Computed values

Formula, Case, Theory, Remark, non-dissociative adsorption energy (negative if bound) [eV]
amorphous Al2O3 with 7.2 OH per nm², "MoCl5 adsorbed on a full inhibitor layer of benzenethiol (bound by PhSH + OH* → C6H5S* + H2O; 2.7 per nm²), 1.11 nm² cell", HSE06-D3(BJ)//r2SCAN+rVV10, not checked against measurements; one patch of a glass that a learned potential made; the slab has a lower form, -1.84